First-principles data

formula; space group; system; theory; cleavage energy [J/m2]
AgP₂F₁₂; P-1; freestanding sheet, 1-layer; vdW-DF-cx; 0.36